Simulation summary

With optPBE-vdW, we obtain for Mo2 Si8 Ta1 W1 [Pmmm] a formation energy of -0.29 eV/atom. With mBEEF, we obtain for BaY2Ag3 [P4/mmm] a volume of 27.0 Å³/atom. With r²SCAN-L, we obtain for AgBi3O6 [P2/m] (on the lattice of CuBi3O6) a computed band gap of 0.68 eV. Calculations on B1 Ga1 P4 Sc2 [Pm] with r2SCAN yield a lowest optical phonon at the zone centre (negative if imaginary) of 64.29 cm⁻¹. Calculations on Al1 Cd1 In1 Se1 Te3 [P1] with DD-r²SCANH yield a computed band gap of 2.36 eV. With HSE12, we obtain for Hf1 Ni1 Pt1 Si2 [I4̄m2] (remark: without LO-TO splitting) a highest zone-center phonon of 532 cm-1. Calculations on Cd1 Mg2 S2 Se1 [R3m] with r2SCAN yield a volume of 24.7 Å³/atom. Calculations on Heusler MnNi₂Al with LDA yield a magnetic moment of 0.99 μB/atom. Calculations on Au1 Sn1 [Pm3̄m] with HSE06 yield a computed band gap of 0.00 eV. When Au1 Sn1 (B8_1, P63/mmc) is measured, the band gap is 0 eV (a metal, no gap). Calculations on Mg1 N2 Zr1 [R3̄m] ((0001) biaxial strain, ε = -2%) with PBEsol yield a computed smallest direct gap of 1.801 eV. With r²SCAN+D3(BJ), we obtain for GeSbSe3 [R-3] (+1% uniaxial strain along [1-100]) a lowest optical phonon at the zone centre (negative if imaginary) of 32.76 cm⁻¹. With PBEsol, we obtain for Sr3CaBr8 [I4/mmm] (remark: without LO-TO splitting) a highest zone-center phonon of 155 cm-1.